Simulation summary

compound; symmetry; system; method; remark; result
short-circuited TiN(111)/AlN(0001)/TiN(111) capacitor with a wurtzite film and Ti-terminated electrodes; -; 8 cation planes thick, rock-salt TiN strained to fit the film, abrupt single-domain model, with 1/3 N added for each outermost cation at its top interface, polarized away from the top interface, planes counted from the interface that the polarization points away from; r2SCAN+rVV10; not checked against measurements; "LDOS at EF (cation plane 1) 0.011 per eV per cation; LDOS at EF (cation plane 2) 0.00076 per eV per cation; LDOS at EF (cation plane 3) 7.9e-05 per eV per cation; LDOS at EF (cation plane 4) 1e-05 per eV per cation; LDOS at EF (cation plane 5) 2.8e-05 per eV per cation; LDOS at EF (cation plane 6) 0.00023 per eV per cation"
[Sn(SO4)(OH)(H2O)2]- in aqueous media; -; "distorted seesaw, singlet, ligand bound by 1 sulfuryl O; ligand, in any protonation state: sulfate"; ωB97M-V/SMD//B3LYP-D4 with no outer waters; -; "IAO-derived charge on the tin atom 1.11 e; SO4 ligand charge (IAO) -1.59 e; IAO charge on the hydroxide ligand -0.63 e; average intrinsic atomic orbital (IAO) charge per coordinated water molecule 0.06 e; net atomic charge of the most positive H from IAO population analysis 0.417 e"
an O dangling bond (backed by two Hf) near the interface of amorphous HfO2 on monolayer MoS2; -; 1.5 Å into the amorphous HfO2 from interface 2, total charge 0, reaction: O-H + H′2 → O-H′ + HH′; HISS + transition-state theory with a kT/h prefactor; "one path at one site in one model; may include a change elsewhere in the stack; not checked against measurements"; "lg(kf/s⁻¹), ZPE-corrected, at 125 °C -13.0; lg(kf/s⁻¹), ZPE-corrected, at 400 °C -2.2; base-10 logarithm of the reverse rate constant (s⁻¹) including zero-point energy at 125 °C -9.4; base-10 logarithm of the reverse rate constant (s⁻¹) including zero-point energy at 400 °C 0.0"
cubic scandium oxide; No. 206; F substitutional on O complexed with a Mg substitutional on Sc, charge 0, on the Sc site with 6 O at 2.12 Å, atom: F with 3 Sc at 2.17 to 2.28 Å, 1 Mg at 2.20 Å and 5 O at 2.68 to 2.76 Å, part of the defect; HSE06 ΔSCF on r2SCAN geometries; such values missed their lab check, which had only other elements; F 1s XPS chemical shift vs. F on the O site (q = +1) -0.51 eV
a 5-atom Ti cluster on Rh(111); -; lowest form found, unreacted with the surface; r2SCAN+rVV10; "this method missed its lab check; a larger cell may hold a lower, longer shape; rests on an intact structure that is metastable against reacting with the surface; the program warned about an electronic state; the slab's magnetism may be an artefact"; reaction energy for dissociation into adsorbed fragments of 3 and 2 atoms -0.97 eV
B/P co-doped amorphous silica (3 B and 2 P per 14 Si, Si28B6P4O75 supercell); -; reaction B-O + CH3OH → B-OCH3 + H-O of one molecule with one B-O bond, at one 1.35 Å bond picked for a low product, with the attacked B bonded to 3 O, and the leaving O to 1 B and 1 Si at an angle of 155° to the bond, at the transition state; r2SCAN+rVV10; "the glass is a bond-switching model; a higher saddle may lie on the way"; "atoms-in-molecules (AIM) charge on the B undergoing attack 2.44 e; partial charge (Bader) on the leaving O -1.53 e; Bader effective charge of the O atom originating from the molecule -1.34 e; q_Bader(transferred H) 0.66 e"
beta-Ga2O3; C2/m; Ge on Ga's site next to Zn on Ga's site, charge +1, spin 1/2, on the Ga site with 4 O at a mean 1.84 Å and the Ga site with 4 O at a mean 1.84 Å, about C1 symmetry, nucleus: Ga with 4 O at 1.82 to 1.87 Å, 3.23 Å from the atom with the most spin; DD-PBE0 on HSE06 geometries; the isotropic part lacks core polarization; "isotropic hf interaction constant a of ⁶⁹Ga -25.1 MHz; anisotropic part (A∥ − a_iso)/2 of the ⁶⁹Ga hyperfine interaction 0.55 MHz"
Si0.5Ge0.5(100)-(2×1), with one Cl on each dimer atom; -; etch step (*Ge)(*Si)(*SiCl)GeCl + H(g) → (*Ge)(*Si)GeHCl + *SiCl• (H• breaking the Ge-Si dimer bond, from the Ge side), at a site with one Ge that starts bonded to Cl at 2.16, Si at 2.41, Si at 2.47 and Ge at 2.44 Å, whose 2.47 Å bond breaks, 1.22 nm² cell; r2SCAN+rVV10; "this method missed its lab check on barriers; for an etchant aimed at that atom, though a free one may go elsewhere; no saddle was found; one random arrangement of the alloy; semilocal DFT tends to lower or remove radicals' barriers"; activation energy relative to the start of the reaction path 0.00 eV
theta-alumina; -; Al monovacancy, Al site with 4 O ligands, mean bond length 1.77 Å, net spin moment 3 μB when the charge is 0 and 2 μB when it is -1; DD-r2SCAN; "the spin is unsure; such values missed their lab check"; luminescence band width at 0 K for capture of an electron by the defect with charge 0 0.88 eV
reaction MoF6* + Si* → MoF5* + SiF* on the Mo(111) surface; -; -; r2SCAN+rVV10//rev-vdW-DF2; this method puts whole depositions too far uphill; surface reaction energy ΔE, each adsorbate in its own cell -1.91 eV
RhAl; Pm-3m; dissolved Cr, rich limits set by the pure elements or spontaneous vacancies, ignoring other compounds; optB86b-vdW on r2SCAN geometries; "the same calculation in r2SCAN missed its lab check; this route is in doubt"; "activation energy for Rh-vacancy-mediated diffusion at equilibrium under Rh-rich conditions, referenced to the most stable site 7.17 eV; equilibrium Ea for Rh-vacancy-assisted diffusion from the ground-state site, Al-rich 3.30 eV"
clean rutile SnO2(110); -; "C atom (in C9H17HfN2; bonded to 3 H and N; C-N 1.41 Å) of reacted HfCp(NMe2)3 (split into C9H17HfN2 (on O) and C2H6N (on Sn)), surface coverage 0.78 nm⁻²"; HSE06 ΔSCF on r2SCAN+rVV10 geometries; "its lab check passed, but had no case like this; other products may be lower"; binding energy Eb of the carbon 1s level with respect to the vacuum level of the surface without adsorbates (calibrated to one measured line) 292.01 eV
dinickel silicide (Ni2Si); No. 62; Co substitutional on Si, element-rich limits at μi = μi(pure element) or where a vacancy formation energy reaches zero, other compounds neglected; PBEsol on r2SCAN geometries; not checked against measurements; "Co impurity formation energy in the Ni-rich limit, referenced to bulk Co 0.36 eV; Co impurity formation energy in the Si-rich limit, referenced to bulk Co 2.23 eV"
dimolybdenum carbide (Mo2C); No. 60; Cd diffusing interstitially, setting with a shortest and b longest; r2SCAN meta-GGA; -; "Bader charge of Cd in the lowest-energy configuration -0.03 e; Cd magnetic moment in the lowest-energy configuration 0 μ_B; relaxation volume Ω_rel of the lowest-energy state 20.5 Å^3; shortest Cd-C distance in the lowest-energy state 2.41 Å; shortest Cd-Mo distance in the lowest-energy state 2.47 Å"
HfO2 (Pca2₁) doped with Ce at 6.25% of the cation sublattice; -; (001) growth plane, +3% biaxial strain, disorder represented by a single quasi-random Hf30Ce2O64 supercell; r2SCAN+rVV10; -; mean Ce bond length 2.287 Å
gaseous Sn(NMe2); -; name: (dimethylamido)tin; binary-encounter-Bethe (BEB) theory on G0W0 levels//ωB97X-D3(BJ); not checked against measurements; "electron-impact TICS at 8 eV 0.544 Å²; electron-impact TICS at 10 eV 1.45 Å²; electron-impact TICS at 12 eV 2.55 Å²; electron-impact TICS at 15 eV 4.18 Å²; electron-impact TICS at 20 eV 7.19 Å²; electron-impact TICS at 30 eV 11.0 Å²"
6-atom zinc nucleus on the clean TiN(100) surface; -; most stable isomer not lying flat on the surface; r2SCAN+rVV10; -; "smallest Zn-Zn separation within the cluster 2.43 Å; shortest adsorbate–N(surface) distance 2.10 Å; sum of the Bader charges of the cluster atoms -0.34 e; sum of the Hirshfeld spin moments of the cluster atoms 0.0 μ_B; metal–support adhesion energy of the whole cluster, with the free cluster held in its adsorbed shape (positive if bound) 4.26 eV"
aqueous-phase H2O2 oxidation of the SiF3-SiH(SiH3)2 cluster model of Si at its Si-Si bond; -; 3 extra explicit H2O, [etchant] = 1 M, multistep oxidation pathway; PBE0-D3(BJ)/SMD//B3LYP-D4; "this method missed its lab check; the change with temperature is unreliable"; log10(k_Eyring/s⁻¹) per bond at 80 °C with 1 mol/L etchant 4.5
2H-tungsten disulfide; -; N substitutional on S, 2H polytype, at the measured lattice, charge 0, C3v symmetry, atom: the defect's N, with 3 W as neighbours; r2SCAN meta-GGA; -; "Einstein wavenumber ν̃_E in the stiffest direction with the remaining atoms held fixed 593 cm⁻¹; Einstein wavenumber along the intermediate principal axis (all other atoms fixed) 588 cm⁻¹; Einstein-oscillator wavenumber ν̃_E for one atom vibrating along its axis of smallest force constant in an otherwise rigid lattice 581 cm⁻¹"
a-InGaZnO (In:Ga:Zn = 2:1:3); -; "Zn atom (neighbours O at 1.88, 1.89 and 1.91 Å; nearest metal Ga at 3.20 Å; 2.55 Å from the defect) at an O vacancy (charge +2; the missing O was bonded to 1 Ga and 3 Zn; nearest metals Zn at 2.3 Å, Zn at 2.4 Å, Zn at 2.6 Å, Ga at 3.0 Å and Zn at 3.4 Å)"; r2SCAN ΔSCF; "not checked against measurements; a learned potential made the glass; without the cell's charged background, about 0.2 eV higher per unit of positive charge"; Zn 2p XPS binding energy shift vs. the mean over Zn atoms in the defect-free film 0.75 eV
diamond cubic silicon; No. 227; Sb on a lattice site complexed with Te on a lattice site, charge 0, spin 1/2, about C3v symmetry, nucleus: Si with 4 Si at 2.34 to 2.36 Å, 5.75 Å from the atom with the most spin, mean of 3 alike; PBEsol on HSE06 geometries; "the cell is far too small for this state; the isotropic part lacks core polarization"; "isotropic HFCC of ²⁹Si -22.4 MHz; ²⁹Si anisotropic HFCC A_aniso (A∥ = A_iso + 2A_aniso) -0.34 MHz"
(101) surface of α-cristobalite SiO2 with 4.9 Q³ silanols/nm²; -; "band of the antisymmetric N-H stretch of NH2 bonded to N and Ru (one mode per cell) at the reacting site after the step O-Ru(EtCp)* + N2H4 → O-Ru(NHNH2)* + EtCpH (earlier: Ru(EtCp)(dmpd) binds at O-H and loses dmpd as Hdmpd; dmpd = 2,4-dimethylpentadienyl), supercell cross-section 1.6 nm²"; r2SCAN+rVV10; "such values missed their lab check in r2SCAN+rVV10; the product may have lower forms"; "vibrational frequency in the harmonic approximation 3494 cm⁻¹; anharmonic wavenumber estimated from a Morse potential 3324 cm⁻¹; vibrational wavenumber in the harmonic approximation with hydrogen exchanged for deuterium 2584 cm⁻¹"
cubic gallium antimonide; -; Co substitutional on Ga, defect conc. 1E20/cm3, q = -1, 3 unpaired e⁻, excl. free-carrier scattering; PBEsol (partly with r2SCAN force constants) + T-matrix and Boltzmann transport; "the same calculation in r2SCAN missed its lab check on dopants that give free carriers; the defect's scattering is probably a little low; leaves out scattering by the defect's spin or reorientation; the host's gap nearly or wholly closes in this functional"; "lattice thermal conductivity κL at 200 K 35.9 W m-1 K-1; lattice thermal conductivity κL at 400 K 17.4 W m-1 K-1; lattice thermal conductivity κL at 600 K 10.8 W m-1 K-1"
reaction CH3OH* → CH3* + OH* on Ru(0001) precovered with 1.3 hfac per nm²; -; 1.59 nm² cell, hfac: hexafluoroacetylacetonate; harmonic transition-state theory on r2SCAN+rVV10//rev-vdW-DF2; "the same calculation in rev-vdW-DF2 missed its lab check on clean surfaces' barriers; the barrier may be too high, as the path starts above the reactants' lowest state"; "log₁₀ of the forward rate constant kf (s⁻¹) at 200 °C -8.4; log₁₀ of the forward rate constant kf (s⁻¹) at 300 °C -4.5; log₁₀ of the forward rate constant kf (s⁻¹) at 400 °C -1.7; log10 of the site-normalized backward rate constant in s⁻¹ at unit coverages, 300 °C -13.2; log₁₀ of the reaction probability per gas-surface collision at 300 °C, without blocking by the layer -10.1"
diamond (carbon); -; Hg on a lattice site, charge +1, spin 3/2, about Td symmetry, nucleus: C with 3 C at 1.49 Å and 1 Hg at 1.94 Å, with the most spin, mean of 4 alike; r2SCAN on HSE06 geometries; -; spin-up minus spin-down electron count in the atom's Voronoi cell 0.415 electrons
alpha-gallium nitride; -; Mg substitutional on Ga complexed with a Mn substitutional on Ga, charge -1, spin 2, about Cs symmetry, nucleus: Mn with 4 N at 1.89 to 2.02 Å, part of the defect and with the most spin; HSE06 hybrid DFT; "transition-metal guests' couplings missed their lab check; the orbital term is left out, and may be large"; "⁵⁵Mn isotropic hyperfine coupling constant -101 MHz; A_aniso(⁵⁵Mn) (A∥ = A_iso + 2A_aniso) -22.4 MHz"
aqueous cleavage of the Ti-N bond of Ti(OH)3-NHTi(OH)3 (a cluster model of the oxidised surface of a nitride of Ti) by NH2OH (by its O); -; 3 additional explicit H₂O, etchant at 1 mol L⁻¹, path starting with binding of the new group at the metal center; ωB97M-V/C-PCM//B3LYP-D4; "this method missed its lab check; includes the metal's uptake of water; the metal may hold too few waters; forms with a further bridge, which can be much lower, were left out"; "reactant-complex free energy at 25 °C, referenced to the free reactants -33.7 kJ mol⁻¹; Gibbs free energy difference ΔG at 25 °C of transition state 1 (Ti-O formation accompanied by H transfer) with respect to the sum of the isolated reactants -21.7 kJ mol⁻¹; Gibbs energy with respect to the infinitely separated reactants of the intermediate with the bond intact and a new group other than water coordinated to the metal at 25 °C -47.2 kJ mol⁻¹"
Pt atom inserted into amorphous W2C; -; largest interstitial voids as initial sites, relaxed, arithmetic mean over sites; r2SCAN meta-GGA; "this method missed its lab check; a learned potential made the glass; single hops understate the barrier to diffusion"; minimum single-hop barrier 2.44 eV
gas-phase dissociative ionization e⁻ + SbH(tBu)2 → SbH(tBu) + tBu⁺ + 2 e⁻; -; -; ωB97M-V//ωB97X-D3(BJ); not checked against measurements; thermodynamic energy threshold E_thr at 0 K 8.64 eV
clean amorphous HfO2 surface; -; etch step SF6(g) → F (on 1 Hf) + SF5 (on 1 Hf and 1 O) (SF6 breaking its S-F bond), 1.19 nm^2 surface supercell; HSE06-D3(BJ)//r2SCAN+rVV10; "not checked against measurements; a lower path may exist; one patch of a glass that a learned potential made"; "energy barrier from the adsorbed state 1.70 eV; ΔETS (relative to the separated reactants) 1.25 eV; Ea,rev 3.19 eV; effective barrier, defined as the largest rise from any state to a later state 1.70 eV"
Ta2O5 (amorphous, 4.7 surface OH per nm²); -; "surface Ta atom (bonded to 6 O, and to O of the adsorbate; 3.7 Å below the adsorbate-free surface's top heavy atom) beside the adsorbed product of the step O-Hf(C5H5)(NMe2)2* + H2O → O-Hf(C5H5)(NMe2)(OH)* + HNMe2 (earlier: HfCp(NMe2)3 binds at O-H and loses NMe2 as HNMe2), surface coverage 0.79 nm⁻²"; HSE06 ΔSCF on r2SCAN+rVV10 geometries; "its lab check passed, but had no case like this; one small patch, and a learned potential made the glass; the surface is metastable, as it has a lower form; its calibration, in a metal, may not carry over; the product may have lower forms; less sure for a transition metal in a compound"; binding energy Eb of the tantalum 4f7/2 level with respect to the vacuum level of the surface without adsorbates (calibrated to one measured line) 31.08 eV
gaseous NbF5(NCMe); -; name: (acetonitrile)pentafluoroniobium; binary-encounter-Bethe (BEB) theory on Hartree-Fock orbitals with an ωB97M-V threshold; "not checked against measurements; its ionization threshold is unsure"; "k_ion (Maxwellian electrons, kBT = 2 eV) 2.6e-17 m³/s; k_ion (Maxwellian electrons, kBT = 3 eV) 4.8e-16 m³/s; k_ion (Maxwellian electrons, kBT = 5 eV) 6e-15 m³/s; k_ion (Maxwellian electrons, kBT = 10 eV) 5.2e-14 m³/s"